Relaxed structures from a DFT study of these cases:
- H2 adsorbed on amorphous Ta2O5 with 4.7 OH per nm², carrying the product of Ru(chd)(CO)3 → Ru(chd)(CO)2* + CO
- the reaction Ru(chd)(CO)2* + H2 → Ru(chd)(CO)2(H2) (which leaves the surface) on amorphous Ta2O5 with 4.7 OH per nm², carrying the product of Ru(chd)(CO)3 → Ru(chd)(CO)2* + CO
- the reaction Ru(chd)(CO)2* + H2 → RuH(CO)2(chd·H)* (and then RuC8H10O2 leaves to the gas) on amorphous Ta2O5 with 4.7 OH per nm², carrying the product of Ru(chd)(CO)3 → Ru(chd)(CO)2* + CO
- the reaction Ru(chd)(CO)2* + H2 → Ru(chd)(CO)(H2)* + CO on amorphous Ta2O5 with 4.7 OH per nm², carrying the product of Ru(chd)(CO)3 → Ru(chd)(CO)2* + CO

They can include metastable forms and reference structures, such as a clean host or a free molecule. Learned potentials proposed many of the starting structures, and made any amorphous part.

A slab (C8H20O68RuTa24), relaxed in r2SCAN+rVV10 with the first 49 atoms held:
121
Lattice="11.1278 0 0 -0.443 11.4116 0 0 0 30" pbc="T T F"
H 3.724 9.519 6
H 2.882 7.387 6.176
O 2.842 9.295 6.318
O 2.924 6.495 6.567
H 0.595 9.244 6.573
H 1.854 0.684 7.546
O 0.745 9.534 7.479
H 6.773 5.905 7.679
O 9.882 7.999 7.74
O 7.698 6.181 7.752
O 4.599 10.292 7.785
O 2.536 0.328 8.125
O 4.84 5.154 8.054
Ta 2.679 9.712 8.248
Ta 3.183 6.081 8.387
O 7.596 0.341 8.471
O 9.711 10.951 8.577
H 5.228 4.592 8.747
O 1.61 5.16 8.701
O 10.525 2.332 8.774
O 10.202 5.142 8.752
Ta 9.133 6.652 8.841
O 3.209 7.957 8.753
Ta 5.841 0.005 9.033
O 1.934 2.64 8.963
Ta 10.502 9.309 9.037
O 4.866 1.625 9.154
Ta 9.224 1.087 9.33
Ta 0.372 3.85 9.551
O 7.918 2.576 9.663
O 1.227 9.526 9.707
Ta 3.028 1.444 9.814
O 8.508 8.423 9.819
O 3.427 10.754 9.916
O -0.254 7.551 10.128
O 3.652 5.792 10.381
O 8.093 5.994 10.474
O 5.946 4.169 10.618
O 5.814 10.594 10.649
Ta 7.89 4.029 10.814
O 9.86 3.814 10.904
O 9.649 0.663 11.041
O 5.704 8.032 10.97
O 10.435 9.963 11.014
O 1.763 1.004 11.234
O 3.557 2.826 11.165
O 1.224 3.877 11.188
Ta 7.494 7.897 11.373
O 2.809 8.551 11.393
Ta 4.329 4.612 11.55
Ta 0.819 8.437 11.538
Ta 4.378 9.518 11.614
Ta -0.206 11.409 12.216
O 1.241 6.731 12.364
O 7.728 9.405 12.464
O 3.77 11.224 12.503
O -0.055 2.029 12.56
O 8 3.51 12.586
Ta 1.944 2.718 12.712
O 1.009 9.991 12.707
O 10.261 8.095 12.763
O 2.921 4.603 12.943
O 5.378 5.513 12.89
Ta 10.031 3.592 12.985
O 9.949 5.438 12.992
O 7.708 6.839 13.006
O 4.812 9.012 13.346
O 3.549 2.309 13.716
O 9.721 11.102 13.7
O 1.625 0.877 13.751
O 0.774 3.927 13.811
Ta 1.72 5.849 13.978
Ta 3.482 0.382 14.076
Ta 9.662 7.007 14.105
O 2.996 7.221 14.23
Ta 8.213 10.153 14.165
O 6.735 11.306 14.239
Ta 6.485 5.97 14.33
O 9.395 3.202 14.765
O 0.175 6.599 14.943
O 8.659 8.474 14.971
O 2.883 10.093 15.008
O 8.326 5.692 15.157
Ta 3.972 8.55 15.153
O 6.258 4.327 15.297
O 5.609 7.234 15.267
O 4.862 0.781 15.424
H 3.404 4.736 15.662
O 2.499 5.067 15.676
H 1.466 2.209 15.88
Ta 8.007 3.79 15.895
Ta 6.55 0.339 16.07
O 5.446 9.694 16.093
O 7.36 2.044 16.24
O 8.021 10.758 16.178
H 6.065 9.095 16.526
H 3.775 2.555 16.816
O 3.347 7.915 16.82
C 1.639 2.362 16.941
H 8.429 10.323 16.931
H 2.972 7.073 17.115
H 10.65 2.536 17.448
C 2.936 2.571 17.506
O 8.505 4.261 17.625
Ru 1.723 4.435 17.681
C 0.546 2.603 17.796
H 9.054 5.011 17.91
C 0.294 5.611 17.861
O 6.327 0.154 17.953
O 10.459 6.24 18.059
H 5.476 10.876 18.479
H 3.397 0.959 18.841
C 2.944 5.284 18.832
C 3.215 2.04 18.899
C 0.927 3.067 19.114
H 4.137 2.485 19.277
O 3.625 5.653 19.688
C 2.038 2.337 19.845
H 0.117 3.411 19.751
H 1.639 1.411 20.276
H 2.369 2.95 20.686

A slab (C8H22O68RuTa24), relaxed in r2SCAN+rVV10 with the first 49 atoms held:
123
Lattice="11.1278 0 0 -0.443 11.4116 0 0 0 30" pbc="T T F"
H 3.724 9.519 6
H 2.882 7.387 6.176
O 2.842 9.295 6.318
O 2.924 6.495 6.567
H 0.595 9.244 6.573
H 1.854 0.684 7.546
O 0.745 9.534 7.479
H 6.773 5.905 7.679
O 9.882 7.999 7.74
O 7.698 6.181 7.752
O 4.599 10.292 7.785
O 2.536 0.328 8.125
O 4.84 5.154 8.054
Ta 2.679 9.712 8.248
Ta 3.183 6.081 8.387
O 7.596 0.341 8.471
O 9.711 10.951 8.577
H 5.228 4.592 8.747
O 1.61 5.16 8.701
O 10.525 2.332 8.774
O 10.202 5.142 8.752
Ta 9.133 6.652 8.841
O 3.209 7.957 8.753
Ta 5.841 0.005 9.033
O 1.934 2.64 8.963
Ta 10.502 9.309 9.037
O 4.866 1.625 9.154
Ta 9.224 1.087 9.33
Ta 0.372 3.85 9.551
O 7.918 2.576 9.663
O 1.227 9.526 9.707
Ta 3.028 1.444 9.814
O 8.508 8.423 9.819
O 3.427 10.754 9.916
O -0.254 7.551 10.128
O 3.652 5.792 10.381
O 8.093 5.994 10.474
O 5.946 4.169 10.618
O 5.814 10.594 10.649
Ta 7.89 4.029 10.814
O 9.86 3.814 10.904
O 9.649 0.663 11.041
O 5.704 8.032 10.97
O 10.435 9.963 11.014
O 1.763 1.004 11.234
O 3.557 2.826 11.165
O 1.224 3.877 11.188
Ta 7.494 7.897 11.373
O 2.809 8.551 11.393
Ta 0.819 8.436 11.539
Ta 4.329 4.613 11.55
Ta 4.379 9.517 11.615
Ta -0.207 11.409 12.217
O 1.242 6.732 12.369
O 7.727 9.404 12.465
O 3.77 11.221 12.505
O -0.054 2.029 12.56
O 8 3.51 12.585
Ta 1.945 2.716 12.711
O 1.008 9.99 12.708
O 10.261 8.094 12.763
O 2.924 4.601 12.946
O 5.377 5.525 12.883
Ta 10.03 3.592 12.983
O 9.951 5.437 12.994
O 7.712 6.838 13.005
O 4.812 9.008 13.346
O 3.548 2.305 13.716
O 9.718 11.103 13.699
O 1.624 0.874 13.75
O 0.775 3.926 13.811
Ta 1.72 5.845 13.981
Ta 3.48 0.378 14.078
Ta 9.662 7.008 14.106
O 3.002 7.211 14.234
Ta 8.21 10.153 14.167
O 6.73 11.302 14.241
Ta 6.486 5.971 14.326
O 9.392 3.201 14.762
O 0.176 6.6 14.943
O 8.659 8.475 14.971
O 2.885 10.088 15.008
O 8.325 5.693 15.158
Ta 3.975 8.545 15.155
O 6.26 4.318 15.27
O 5.612 7.231 15.27
O 4.858 0.781 15.427
H 3.391 4.743 15.687
O 2.484 5.068 15.692
H 1.415 2.209 15.84
Ta 8.003 3.787 15.891
Ta 6.546 0.339 16.073
O 5.444 9.692 16.098
O 7.364 2.04 16.239
O 8.018 10.757 16.179
H 6.063 9.095 16.534
H 3.703 2.487 16.843
O 3.348 7.906 16.82
C 1.562 2.347 16.906
H 8.429 10.323 16.932
H 2.968 7.063 17.103
H 10.565 2.55 17.357
C 2.846 2.518 17.511
O 8.52 4.259 17.617
C 0.45 2.596 17.734
Ru 1.662 4.41 17.678
C 0.257 5.613 17.84
H 9.053 5.025 17.892
O 6.319 0.158 17.956
H 5.328 4.021 17.971
O 10.438 6.269 18.028
H 5.943 3.951 18.385
H 5.457 10.887 18.483
H 3.205 0.867 18.828
C 3.067 1.954 18.902
C 2.837 5.249 18.884
C 0.802 3.037 19.068
H 3.995 2.354 19.313
H -0.021 3.388 19.685
C 1.877 2.28 19.822
O 3.46 5.627 19.779
H 1.447 1.364 20.245
H 2.206 2.886 20.669

A slab (C8H22O68RuTa24), relaxed in r2SCAN+rVV10 with the first 49 atoms held:
123
Lattice="11.1278 0 0 -0.443 11.4116 0 0 0 30" pbc="T T F"
H 3.724 9.519 6
H 2.882 7.387 6.176
O 2.842 9.295 6.318
O 2.924 6.495 6.567
H 0.595 9.244 6.573
H 1.854 0.684 7.546
O 0.745 9.534 7.479
H 6.773 5.905 7.679
O 9.882 7.999 7.74
O 7.698 6.181 7.752
O 4.599 10.292 7.785
O 2.536 0.328 8.125
O 4.84 5.154 8.054
Ta 2.679 9.712 8.248
Ta 3.183 6.081 8.387
O 7.596 0.341 8.471
O 9.711 10.951 8.577
H 5.228 4.592 8.747
O 1.61 5.16 8.701
O 10.525 2.332 8.774
O 10.202 5.142 8.752
Ta 9.133 6.652 8.841
O 3.209 7.957 8.753
Ta 5.841 0.005 9.033
O 1.934 2.64 8.963
Ta 10.502 9.309 9.037
O 4.866 1.625 9.154
Ta 9.224 1.087 9.33
Ta 0.372 3.85 9.551
O 7.918 2.576 9.663
O 1.227 9.526 9.707
Ta 3.028 1.444 9.814
O 8.508 8.423 9.819
O 3.427 10.754 9.916
O -0.254 7.551 10.128
O 3.652 5.792 10.381
O 8.093 5.994 10.474
O 5.946 4.169 10.618
O 5.814 10.594 10.649
Ta 7.89 4.029 10.814
O 9.86 3.814 10.904
O 9.649 0.663 11.041
O 5.704 8.032 10.97
O 10.435 9.963 11.014
O 1.763 1.004 11.234
O 3.557 2.826 11.165
O 1.224 3.877 11.188
Ta 7.494 7.897 11.373
O 2.809 8.551 11.393
Ta 4.326 4.611 11.55
Ta 0.821 8.438 11.539
Ta 4.375 9.526 11.628
Ta -0.208 11.409 12.215
O 1.254 6.741 12.385
O 7.728 9.401 12.47
O -0.057 2.034 12.557
O 8.004 3.523 12.591
O 3.757 11.194 12.563
Ta 1.949 2.71 12.712
O 0.997 9.981 12.713
O 10.265 8.09 12.763
O 2.916 4.595 12.928
O 5.383 5.495 12.897
Ta 10.033 3.593 12.981
O 9.975 5.439 12.991
O 7.722 6.831 13.005
O 4.839 8.971 13.341
O 1.613 0.858 13.716
O 3.547 2.292 13.715
O 9.711 11.106 13.698
O 0.781 3.918 13.828
Ta 1.706 5.824 13.983
Ta 3.447 0.379 14.131
Ta 9.666 7.007 14.106
Ta 8.206 10.156 14.172
O 6.719 11.304 14.246
Ta 6.511 5.942 14.323
O 3.019 7.169 14.257
O 9.393 3.187 14.762
O 0.17 6.585 14.963
O 8.667 8.477 14.972
O 2.921 10.033 14.973
Ta 4.011 8.508 15.141
O 8.348 5.675 15.153
O 6.282 4.305 15.302
O 5.641 7.194 15.28
O 4.836 0.785 15.479
H 0.283 1.35 15.703
O 2.556 5.043 15.651
H 3.517 5.1 15.66
Ta 8.026 3.774 15.909
Ta 6.542 0.336 16.077
O 5.476 9.681 16.079
O 8.033 10.778 16.173
O 7.36 2.038 16.265
H 1.405 11.026 16.357
H 6.082 9.097 16.549
C 0.861 1.462 16.615
O 3.412 7.916 16.846
C 1.763 0.518 16.95
H 8.484 10.399 16.931
H 3.137 2.902 16.964
H 3.073 7.079 17.184
H 10.707 3.038 17.288
C 0.561 2.609 17.457
H 3.64 3.282 17.452
O 8.508 4.28 17.637
Ru 2.037 4.238 17.703
O 6.333 0.123 17.963
H 3.57 1.076 17.951
H 9.142 4.935 17.965
C 0.615 5.305 18.083
C 2.592 0.639 18.194
O 10.784 5.924 18.303
H 5.481 10.827 18.464
H 2.38 11.056 18.586
C 1.106 2.667 18.796
C 3.144 5.123 18.952
C 1.896 1.469 19.287
H 0.452 3.064 19.568
H 1.168 0.815 19.787
O 3.693 5.571 19.864
H 2.616 1.76 20.055

A slab (C8H20O68RuTa24), relaxed in r2SCAN+rVV10 with the first 49 atoms held:
121
Lattice="11.1278 0 0 -0.443 11.4116 0 0 0 30" pbc="T T F"
H 3.724 9.519 6
H 2.882 7.387 6.176
O 2.842 9.295 6.318
O 2.924 6.495 6.567
H 0.595 9.244 6.573
H 1.854 0.684 7.546
O 0.745 9.534 7.479
H 6.773 5.905 7.679
O 9.882 7.999 7.74
O 7.698 6.181 7.752
O 4.599 10.292 7.785
O 2.536 0.328 8.125
O 4.84 5.154 8.054
Ta 2.679 9.712 8.248
Ta 3.183 6.081 8.387
O 7.596 0.341 8.471
O 9.711 10.951 8.577
H 5.228 4.592 8.747
O 1.61 5.16 8.701
O 10.525 2.332 8.774
O 10.202 5.142 8.752
Ta 9.133 6.652 8.841
O 3.209 7.957 8.753
Ta 5.841 0.005 9.033
O 1.934 2.64 8.963
Ta 10.502 9.309 9.037
O 4.866 1.625 9.154
Ta 9.224 1.087 9.33
Ta 0.372 3.85 9.551
O 7.918 2.576 9.663
O 1.227 9.526 9.707
Ta 3.028 1.444 9.814
O 8.508 8.423 9.819
O 3.427 10.754 9.916
O -0.254 7.551 10.128
O 3.652 5.792 10.381
O 8.093 5.994 10.474
O 5.946 4.169 10.618
O 5.814 10.594 10.649
Ta 7.89 4.029 10.814
O 9.86 3.814 10.904
O 9.649 0.663 11.041
O 5.704 8.032 10.97
O 10.435 9.963 11.014
O 1.763 1.004 11.234
O 3.557 2.826 11.165
O 1.224 3.877 11.188
Ta 7.494 7.897 11.373
O 2.809 8.551 11.393
Ta 0.811 8.422 11.548
Ta 4.328 4.615 11.553
Ta 4.379 9.512 11.615
Ta -0.207 11.402 12.212
O 1.218 6.761 12.411
O 7.7 9.409 12.464
O 3.771 11.204 12.521
O -0.039 2.028 12.57
O 8.014 3.513 12.586
Ta 1.958 2.714 12.717
O 10.199 8.101 12.711
O 0.984 9.978 12.732
O 5.372 5.528 12.884
Ta 10.049 3.602 12.967
O 2.922 4.594 12.951
O 9.965 5.438 12.999
O 7.698 6.828 13
O 4.829 8.988 13.342
O 3.57 2.284 13.691
O 9.683 11.118 13.677
O 1.632 0.866 13.769
O 0.796 3.919 13.843
Ta 1.755 5.837 14.027
Ta 3.482 0.369 14.095
Ta 9.659 7.029 14.088
O 3.088 7.135 14.216
Ta 8.185 10.158 14.159
O 6.684 11.288 14.248
Ta 6.487 5.967 14.323
O 9.407 3.192 14.748
O 0.158 6.681 14.921
O 8.665 8.495 14.972
O 2.908 10.048 14.985
O 6.291 4.295 15.249
O 8.33 5.7 15.162
Ta 4.01 8.521 15.151
O 5.674 7.254 15.286
O 4.825 0.791 15.482
H 10.926 1.302 15.479
H 0.456 10.516 15.671
O 2.325 5.254 15.821
Ta 8.018 3.782 15.865
Ta 6.534 0.35 16.086
O 7.383 2.043 16.237
O 5.397 9.705 16.15
O 7.986 10.764 16.166
H 1.882 4.57 16.332
C 11.078 0.854 16.454
H 6.009 9.139 16.634
C 0.152 11.014 16.585
H 2.982 6.874 16.786
O 3.325 7.787 16.76
H 8.445 10.403 16.929
Ru 1.866 1.251 17.503
H 10.133 9.451 17.51
C 10.863 1.616 17.626
H 10.428 2.606 17.613
O 8.594 4.259 17.6
C -0.148 10.109 17.762
H 8.722 5.149 17.935
H 0.694 9.43 17.914
O 6.404 0.164 17.977
C 3.162 0.045 18.111
C 2.545 2.742 18.414
H 5.349 11.005 18.454
O 3.334 10.637 18.648
C 0.247 0.982 18.823
O 2.943 3.657 18.99
C 10.684 10.918 19.039
H 9.64 10.792 19.359
H 0.259 1.582 19.728
H 0.172 10.565 19.869

A slab (C8H22O68RuTa24), relaxed in r2SCAN+rVV10 with the first 49 atoms held:
123
Lattice="11.1278 0 0 -0.443 11.4116 0 0 0 30" pbc="T T F"
H 3.724 9.519 6
H 2.882 7.387 6.176
O 2.842 9.295 6.318
O 2.924 6.495 6.567
H 0.595 9.244 6.573
H 1.854 0.684 7.546
O 0.745 9.534 7.479
H 6.773 5.905 7.679
O 9.882 7.999 7.74
O 7.698 6.181 7.752
O 4.599 10.292 7.785
O 2.536 0.328 8.125
O 4.84 5.154 8.054
Ta 2.679 9.712 8.248
Ta 3.183 6.081 8.387
O 7.596 0.341 8.471
O 9.711 10.951 8.577
H 5.228 4.592 8.747
O 1.61 5.16 8.701
O 10.525 2.332 8.774
O 10.202 5.142 8.752
Ta 9.133 6.652 8.841
O 3.209 7.957 8.753
Ta 5.841 0.005 9.033
O 1.934 2.64 8.963
Ta 10.502 9.309 9.037
O 4.866 1.625 9.154
Ta 9.224 1.087 9.33
Ta 0.372 3.85 9.551
O 7.918 2.576 9.663
O 1.227 9.526 9.707
Ta 3.028 1.444 9.814
O 8.508 8.423 9.819
O 3.427 10.754 9.916
O -0.254 7.551 10.128
O 3.652 5.792 10.381
O 8.093 5.994 10.474
O 5.946 4.169 10.618
O 5.814 10.594 10.649
Ta 7.89 4.029 10.814
O 9.86 3.814 10.904
O 9.649 0.663 11.041
O 5.704 8.032 10.97
O 10.435 9.963 11.014
O 1.763 1.004 11.234
O 3.557 2.826 11.165
O 1.224 3.877 11.188
Ta 7.494 7.897 11.373
O 2.809 8.551 11.393
Ta 0.819 8.436 11.539
Ta 4.329 4.613 11.55
Ta 4.379 9.517 11.615
Ta -0.207 11.409 12.217
O 1.242 6.732 12.369
O 7.727 9.404 12.465
O 3.77 11.221 12.505
O -0.054 2.029 12.56
O 8 3.51 12.585
Ta 1.945 2.716 12.711
O 1.009 9.99 12.708
O 10.261 8.094 12.763
O 2.924 4.601 12.946
O 5.377 5.524 12.883
Ta 10.031 3.592 12.983
O 9.951 5.437 12.994
O 7.712 6.838 13.005
O 4.812 9.008 13.346
O 3.548 2.305 13.716
O 9.718 11.103 13.699
O 1.625 0.874 13.75
O 0.775 3.926 13.811
Ta 1.72 5.845 13.981
Ta 3.48 0.379 14.078
Ta 9.662 7.008 14.106
O 3.002 7.211 14.234
Ta 8.211 10.153 14.166
O 6.731 11.303 14.241
Ta 6.486 5.97 14.326
O 9.392 3.201 14.762
O 0.176 6.6 14.943
O 8.659 8.475 14.971
O 2.885 10.089 15.008
O 8.325 5.693 15.158
Ta 3.975 8.545 15.155
O 6.261 4.318 15.271
O 5.612 7.231 15.27
O 4.859 0.782 15.427
H 3.39 4.744 15.688
O 2.483 5.069 15.693
H 1.412 2.21 15.844
Ta 8.004 3.787 15.891
Ta 6.547 0.339 16.073
O 5.444 9.692 16.098
O 7.365 2.04 16.24
O 8.018 10.756 16.179
H 6.064 9.095 16.534
H 3.704 2.488 16.837
O 3.348 7.907 16.821
C 1.563 2.349 16.909
H 8.429 10.322 16.932
H 2.969 7.063 17.103
H 10.567 2.554 17.37
C 2.85 2.519 17.509
O 8.524 4.259 17.616
C 0.455 2.598 17.742
Ru 1.668 4.411 17.682
C 0.263 5.613 17.846
H 9.059 5.024 17.892
O 6.319 0.158 17.956
H 5.332 4.028 17.97
O 10.443 6.269 18.036
H 5.946 3.942 18.381
H 5.457 10.887 18.483
H 3.218 0.868 18.824
C 3.077 1.954 18.898
C 2.847 5.249 18.884
C 0.813 3.039 19.075
H 4.005 2.356 19.306
H -0.007 3.39 19.696
C 1.89 2.279 19.823
O 3.473 5.625 19.778
H 1.461 1.362 20.244
H 2.222 2.881 20.672

A slab (C8H22O68RuTa24), relaxed in r2SCAN+rVV10 with the first 49 atoms held:
123
Lattice="11.1278 0 0 -0.443 11.4116 0 0 0 30" pbc="T T F"
H 3.724 9.519 6
H 2.882 7.387 6.176
O 2.842 9.295 6.318
O 2.924 6.495 6.567
H 0.595 9.244 6.573
H 1.854 0.684 7.546
O 0.745 9.534 7.479
H 6.773 5.905 7.679
O 9.882 7.999 7.74
O 7.698 6.181 7.752
O 4.599 10.292 7.785
O 2.536 0.328 8.125
O 4.84 5.154 8.054
Ta 2.679 9.712 8.248
Ta 3.183 6.081 8.387
O 7.596 0.341 8.471
O 9.711 10.951 8.577
H 5.228 4.592 8.747
O 1.61 5.16 8.701
O 10.525 2.332 8.774
O 10.202 5.142 8.752
Ta 9.133 6.652 8.841
O 3.209 7.957 8.753
Ta 5.841 0.005 9.033
O 1.934 2.64 8.963
Ta 10.502 9.309 9.037
O 4.866 1.625 9.154
Ta 9.224 1.087 9.33
Ta 0.372 3.85 9.551
O 7.918 2.576 9.663
O 1.227 9.526 9.707
Ta 3.028 1.444 9.814
O 8.508 8.423 9.819
O 3.427 10.754 9.916
O -0.254 7.551 10.128
O 3.652 5.792 10.381
O 8.093 5.994 10.474
O 5.946 4.169 10.618
O 5.814 10.594 10.649
Ta 7.89 4.029 10.814
O 9.86 3.814 10.904
O 9.649 0.663 11.041
O 5.704 8.032 10.97
O 10.435 9.963 11.014
O 1.763 1.004 11.234
O 3.557 2.826 11.165
O 1.224 3.877 11.188
Ta 7.494 7.897 11.373
O 2.809 8.551 11.393
Ta 0.819 8.435 11.539
Ta 4.329 4.613 11.55
Ta 4.379 9.517 11.615
Ta -0.207 11.408 12.216
O 1.243 6.73 12.367
O 7.727 9.405 12.465
O 3.771 11.221 12.506
O -0.054 2.028 12.559
O 8 3.509 12.585
Ta 1.944 2.717 12.711
O 1.009 9.99 12.708
O 10.261 8.093 12.763
O 2.923 4.601 12.945
O 5.376 5.527 12.882
Ta 10.031 3.591 12.983
O 9.949 5.437 12.995
O 7.712 6.839 13.005
O 4.812 9.008 13.347
O 3.548 2.306 13.716
O 9.718 11.103 13.699
O 1.625 0.874 13.751
O 0.774 3.926 13.81
Ta 1.722 5.846 13.981
Ta 3.48 0.38 14.078
Ta 9.661 7.008 14.106
O 2.997 7.216 14.237
Ta 8.21 10.154 14.166
O 6.729 11.304 14.241
Ta 6.485 5.972 14.326
O 9.392 3.199 14.761
O 0.177 6.599 14.941
O 8.659 8.476 14.971
O 2.886 10.09 15.01
O 8.324 5.693 15.159
Ta 3.975 8.546 15.157
O 6.259 4.318 15.268
O 5.611 7.231 15.271
O 4.857 0.785 15.429
H 3.388 4.698 15.664
O 2.494 5.056 15.683
H 1.474 2.196 15.861
Ta 8.002 3.787 15.889
Ta 6.545 0.34 16.072
O 5.447 9.694 16.096
O 7.361 2.042 16.241
O 8.02 10.762 16.178
H 6.065 9.098 16.535
O 3.353 7.911 16.825
C 1.598 2.349 16.929
H 3.739 2.504 16.903
H 8.434 10.334 16.932
H 2.984 7.067 17.119
H 10.59 2.54 17.332
C 2.869 2.541 17.554
O 8.524 4.255 17.615
C 0.467 2.601 17.729
Ru 1.664 4.427 17.673
C 0.254 5.625 17.813
H 9.049 5.029 17.885
O 6.321 0.159 17.956
H 5.322 4.092 18.017
O 10.433 6.281 17.995
H 5.958 4.012 18.396
H 5.467 10.886 18.486
H 3.241 0.928 18.913
C 2.817 5.287 18.883
C 3.072 2.011 18.961
C 0.789 3.065 19.063
H 3.981 2.443 19.382
H -0.049 3.416 19.659
C 1.855 2.326 19.848
O 3.428 5.677 19.781
H 1.426 1.406 20.264
H 2.154 2.939 20.701

A slab (C8H20O68RuTa24), relaxed in r2SCAN+rVV10 with the first 49 atoms held:
121
Lattice="11.1278 0 0 -0.443 11.4116 0 0 0 30" pbc="T T F"
H 3.724 9.519 6
H 2.882 7.387 6.176
O 2.842 9.295 6.318
O 2.924 6.495 6.567
H 0.595 9.244 6.573
H 1.854 0.684 7.546
O 0.745 9.534 7.479
H 6.773 5.905 7.679
O 9.882 7.999 7.74
O 7.698 6.181 7.752
O 4.599 10.292 7.785
O 2.536 0.328 8.125
O 4.84 5.154 8.054
Ta 2.679 9.712 8.248
Ta 3.183 6.081 8.387
O 7.596 0.341 8.471
O 9.711 10.951 8.577
H 5.228 4.592 8.747
O 1.61 5.16 8.701
O 10.525 2.332 8.774
O 10.202 5.142 8.752
Ta 9.133 6.652 8.841
O 3.209 7.957 8.753
Ta 5.841 0.005 9.033
O 1.934 2.64 8.963
Ta 10.502 9.309 9.037
O 4.866 1.625 9.154
Ta 9.224 1.087 9.33
Ta 0.372 3.85 9.551
O 7.918 2.576 9.663
O 1.227 9.526 9.707
Ta 3.028 1.444 9.814
O 8.508 8.423 9.819
O 3.427 10.754 9.916
O -0.254 7.551 10.128
O 3.652 5.792 10.381
O 8.093 5.994 10.474
O 5.946 4.169 10.618
O 5.814 10.594 10.649
Ta 7.89 4.029 10.814
O 9.86 3.814 10.904
O 9.649 0.663 11.041
O 5.704 8.032 10.97
O 10.435 9.963 11.014
O 1.763 1.004 11.234
O 3.557 2.826 11.165
O 1.224 3.877 11.188
Ta 7.494 7.897 11.373
O 2.809 8.551 11.393
Ta 0.819 8.438 11.538
Ta 4.328 4.612 11.55
Ta 4.378 9.517 11.614
Ta -0.206 11.409 12.216
O 1.24 6.734 12.368
O 7.728 9.404 12.463
O 3.769 11.221 12.504
O -0.055 2.03 12.56
O 8 3.51 12.586
Ta 1.945 2.717 12.712
O 1.009 9.991 12.707
O 10.259 8.095 12.762
O 2.922 4.602 12.945
O 5.378 5.514 12.889
Ta 10.03 3.592 12.985
O 9.951 5.438 12.991
O 7.708 6.838 13.006
O 4.812 9.009 13.346
O 1.625 0.876 13.75
O 3.55 2.306 13.715
O 9.722 11.103 13.7
O 0.774 3.928 13.81
Ta 1.717 5.846 13.979
Ta 3.481 0.38 14.078
Ta 9.661 7.007 14.104
O 3.002 7.21 14.233
Ta 8.215 10.151 14.165
O 6.739 11.304 14.238
Ta 6.485 5.968 14.33
O 9.397 3.204 14.767
O 0.173 6.599 14.944
O 8.659 8.473 14.972
O 2.883 10.089 15.007
O 8.327 5.691 15.155
Ta 3.974 8.546 15.153
O 6.259 4.325 15.294
O 5.611 7.232 15.268
O 4.868 0.775 15.421
H 3.392 4.78 15.696
O 2.475 5.076 15.69
H 1.264 2.223 15.83
Ta 8.006 3.79 15.897
Ta 6.554 0.337 16.071
O 5.447 9.691 16.093
O 7.363 2.042 16.24
O 8.024 10.756 16.177
H 6.064 9.093 16.531
H 3.638 2.494 16.64
O 3.346 7.912 16.821
C 1.505 2.346 16.881
H 8.431 10.321 16.931
H 2.957 7.075 17.107
C 2.84 2.5 17.378
H 10.559 2.564 17.528
O 8.491 4.268 17.628
Ru 1.704 4.386 17.679
C 0.476 2.588 17.812
H 9.05 5.006 17.926
C 0.297 5.581 17.914
O 6.333 0.15 17.954
O 10.468 6.215 18.127
H 5.47 10.881 18.481
H 3.306 0.814 18.62
C 3.181 1.899 18.729
C 2.985 5.188 18.803
H 4.145 2.286 19.063
C 0.949 2.997 19.117
O 3.7 5.533 19.641
C 2.08 2.213 19.757
H 0.19 3.344 19.812
H 1.678 1.291 20.195
H 2.487 2.795 20.586
